Sr2FeTaO6 (P21/c), (11-3) surface / r2SCAN+U / surface energy σ: 1.3 J m-2
Zn4BeS5 (I-4m2), (101) surface / r2SCAN+rVV10 / surface energy σ: 0.8 J m-2
ZrTi2Ni9 (R-3m), (01-12) surface, without spin polarization / r2SCAN / surface energy σ: 2.5 J m-2
Ti3P-type Nb3Si, (100) surface / r2SCAN+rVV10 / surface energy σ: 2.8 J m-2
AgCuZnSnTe4 (I-4), (110) surface / r2SCAN+rVV10 / surface energy σ: 0.7 J m-2
Ba7YW8O32 (C2), (010) surface / r2SCAN / surface energy σ: 0.4 J m-2
NaZnGe (P21/c), (10-1) surface / r2SCAN / surface energy σ: 0.5 J m-2
Zn2V4O9 (P-1), (10-4) surface / r2SCAN+U+rVV10 / surface energy σ: 1.3 J m-2
YTi4N6 (Cmcm), (130) surface / r2SCAN / surface energy σ: 1.4 J m-2
La7YAl8O24 (Pm-3m), (100) surface / r2SCAN (remark: may be polar) / surface energy σ: 2.4 J m-2
BaMo3Se3 (P63/m), (31-40) surface / r2SCAN (remark: perhaps lowered by a distortion) / surface energy σ: 0.5 J m-2
ZnHfN2 (Pna21), (100) surface / r2SCAN+rVV10 / surface energy σ: 2.0 J m-2